When Sr2ZnNBi in No. 11 is calculated with PET-MAD-S 1.6+D3(BJ) (machine-learned potential), the energy of formation is -0.89 eV per atom.
When K2PbMoWO8 in No. 160 is calculated with GAM, the energy of formation is -1.81 eV per atom.
We ran PBEsol on Ni4AgS8 in No. 216 and found that its energy of formation is -0.29 eV per atom.
We ran r2SCAN-L on BaCuAlSi2 in I-4m2 (remark: doubtful: it includes the strain energy of another functional's geometry) and found that its energy of formation is -0.30 eV per atom.
We ran TM on BaSrNiSbO6 in No. 216 and found that its energy of formation is -2.08 eV per atom.
We ran LDA on K2AgSb in No. 63 and found that its energy of formation is -0.41 eV per atom.
When monoclinic Ba2BiSbO6 is calculated with rSCAN (remark: doubtful: it includes the strain energy of another functional's geometry), the energy of formation is -2.30 eV per atom.
When Cu2SiTe4 in No. 121 is calculated with HSE06, the energy of formation is -0.06 eV per atom.
When a sheet of Ta2WS5Se in Cm (1 layer) is calculated with r2SCAN+D3(BJ), the energy of formation is -1.02 eV per atom.
We ran r2SCAN on YSc2Hf3Ir6 in No. 71 and found that its energy of formation is -1.00 eV per atom.
We ran PBEsol on SrNiSn2Pb in Imm2 and found that its energy of formation is -0.41 eV per atom.
We ran PET-MAD-S 1.6 (machine-learned potential) on KAsF6 in No. 12 and found that its energy of formation is -2.64 eV per atom.